Compound; Space group; Method; dip position in the reflection spectrum [nm]; Reflectance at the dip minimum [%]
Li2TiV3O8; R-3m, no. 166; r2SCAN+U; 630; 8
CaSnSe2F; P4/nmm, no. 129; r2SCAN+rVV10; 570; 15
Y5CuSe4; C2/m, no. 12; r2SCAN meta-GGA; 400; 18
ThOs2B2; Fddd, no. 70; r2SCAN meta-GGA; 510; 44
Ag3IrI2Cl6; C2/m, no. 12; r2SCAN+rVV10; 620; 8
Nb3Zn; Pm-3m, no. 221; r2SCAN meta-GGA; 660; 55
CaPt3P; I4mm, no. 107; r2SCAN meta-GGA; 500; 44
AuSnSe; Pnma; r2SCAN+rVV10; 510; 47
Ba2GaAsN; P21/m, no. 11; r2SCAN+rVV10; 640; 25
AgTi4S8; C2/m, no. 12; r2SCAN meta-GGA; 420; 23
Mg2Zr; C2/m, no. 12; r2SCAN meta-GGA; 470; 59
BaAuBi2; Cmcm, no. 63; r2SCAN+rVV10; 510; 41
Li3Hg; Fm-3m, no. 225; r2SCAN meta-GGA; 400; 36
Y2FeNiC; P4/mmm, no. 123; r2SCAN meta-GGA; 410; 40
B2 YbCd; -; r2SCAN meta-GGA; 530; 46
La2RhAg; R3m, no. 160; r2SCAN meta-GGA; 440; 44
YNiZn; Pnma, no. 62; r2SCAN meta-GGA; 550; 56
TiVMo2; F-43m, no. 216; r2SCAN meta-GGA; 420; 54
YCu2Zn3; P6/mmm; r2SCAN meta-GGA; 430; 32
Rh2HfIn; Fm-3m, no. 225; r2SCAN meta-GGA; 540; 36
YScNi2Si4; Amm2, no. 38; r2SCAN meta-GGA; 660; 47
Sc5AsS5; C2/m; r2SCAN meta-GGA; 720; 8
BaSrGe2; Pmc21; r2SCAN meta-GGA; 520; 39
Mo3Se4; R-3, no. 148; r2SCAN meta-GGA; 480; 35